Within DFT (PBEsol), TaW4MoC6 (P3m1) (on the lattice of TaW4MoN6) is found to have a density of states within about 0.4 eV of the Fermi energy of 0.290 states/eV per atom. CdI2-type silicon disulfide was studied in PBEsol+D3(BJ), where its calculated E_g (direct) equals 1.901 eV. tetragonal Mg4RbSb3 (No. 123) ([001] axis strained uniaxially by +0.5%) was studied in AM05, where its directional harmonic mean hole mass ⟨1/m_h*⟩⁻¹ equals 0.548 m_0, its energy relative to the unstrained structure equals 0.064 meV atom⁻¹ and its uniaxial stress (tension positive) equals 0.143 GPa. Within r2SCAN meta-GGA, monoclinic ordered CdSe0.6Te0.4 (No. 12) (under 1.5 GPa pressure) is found to have a density of states within about 0.2 eV of the Fermi energy of 0.165 states/eV per atom. monoclinic SnGe2SeTe2 (No. 8) (+1.5% strain along the [010] axis, no transverse cell relaxation) was studied in DFT (PBEsol) (remark: doubtful: the gap is so narrow that the bands may be inverted), where its directional harmonic mean hole mass ⟨1/m_h*⟩⁻¹ equals 0.163 m_0. Within MACE-MPA-0 (machine-learned potential), tetragonal GaAuGeSe4 (No. 82) is found to have a min. optical phonon freq. at Γ (imag. as negative) of 26.89 1/cm. Within DFT (PBEsol), NaCl-type aluminium phosphide is found to have a density of states within about 0.2 eV of the Fermi energy of 0.331 states/eV per atom, an avg. Fermi velocity v_F of 6.658 10⁵ m/s, a Hill shear modulus of 47.88 GPa, an E_Hill of 125.3 GPa, an elastic tensor component C11 of 207.2 GPa and an elastic tensor component C12 of 59.90 GPa. tetragonal ZnCo2Y3 (No. 123) was studied in PET-OMat-S (machine-learned potential), where its volume per atom equals 20.2 Å3/atom. orthorhombic carbon dioxide (No. 60) was studied in HSE06 hybrid DFT (remark: doubtful: it includes the strain energy of another functional's geometry), where its ΔH_f equals -1.32 eV/atom. tetragonal ordered Pd4Se0.5S0.5 (No. 81) ([100] axis strained uniaxially by +0.8%) was studied in SevenNet-l3i5 (machine-learned potential), where its energy relative to the unstrained structure equals 0.312 meV atom⁻¹ and its uniaxial stress (tension positive) equals 0.790 GPa. Within r2SCAN meta-GGA, BaSrHfS4 (Cmmm) (+1% biaxial strain in the (001) plane, other dimensions held) is found to have an energy relative to the unstrained structure of 2.368 meV atom⁻¹ and an average of the two in-plane principal stresses (tension taken as positive) of 1.385 GPa. trigonal ZrN2O6F2 (No. 164) was studied in r2SCAN+D3(BJ), where its effective mass of electrons equals 0.85 m_0. triclinic C10H3Br2Cl2IN2 (No. 1) was studied in HSE06+D3, where its calculated E_g (direct) equals 4.236 eV. Within r2SCAN meta-GGA, orthorhombic PtLa4O8 (No. 65) is found to have a calculated E_g (direct) of 2.484 eV. tetragonal WCuBa2O6 (No. 139) was studied in r2SCAN meta-GGA, where its ΔH_f equals -2.53 eV/atom. FePt2Zn (P4/mmm) (+1.2% biaxial strain in the (001) plane) was studied in DFT-LDA, where its net magnetization equals 0.84 μB/atom. tetragonal Pt9CrTi2 (No. 123) (-3% equibiaxial strain in (110)) was studied in DFT (PBEsol), where its net magnetization equals 0.27 μB/atom. tetragonal Ni4CuCo3 (No. 123) was studied in DFT (PBEsol), where its density of states within about 0.2 eV of the Fermi energy equals 0.993 states/eV per atom, its degree of spin polarisation around E_F equals -68.24 % and its largest atomic spin magnetic moment equals 1.682 μ_B. LaAgSb (P63/mmc) (on the lattice of LaCuSb) was studied in DFT (PBEsol), where its density of states within about 0.4 eV of the Fermi energy equals 0.218 states/eV per atom. monoclinic Cu7Ru3 (No. 8) was studied in SevenNet-l3i5 (machine-learned potential), where its volume per atom equals 12.7 Å3/atom. Within r2SCAN meta-GGA, tetragonal Co2AgTi (No. 123) (remark: doubtful) is found to have a speed of sound (longitudinal, polycrystalline) of 5.669 km/s, a v_t (polycrystal) of 3.249 km/s and an elastic Debye temperature θ_D of 455.3 K. Within HSE06 hybrid DFT, orthorhombic Li2RbBrCl2 (No. 71) ([010] axis strained uniaxially by -0.8%) is found to have a volume per atom of 24.8 Å3/atom. tetragonal AlGaCo2Mn2Ti2 (No. 115) was studied in DFT (PBEsol), where its a-axis lattice constant equals 4.089 angstrom, its c equals 5.786 angstrom, its crystallographic density D_x equals 7.213 g/cm^3 and its nearest-neighbor distance averaged over all atoms equals 2.500 angstrom. Within optPBE-vdW, Rb2Sc2Bi2Se (I4/mmm) is found to have a ΔH_f of -0.91 eV/atom.